DFT results

Compound, Symmetry, Theory, g(E_F) [per eV per atom]
Ba7SrAu3, "Cm, monoclinic", r2SCAN+rVV10, 0.72
K2Pd3As, "R-3m, rhombohedral", r2SCAN, 0.23
Au5In2Ge, "P1, triclinic", r2SCAN, 0.31
Li2CdPb, "Fm-3m, cubic", r2SCAN, 0.30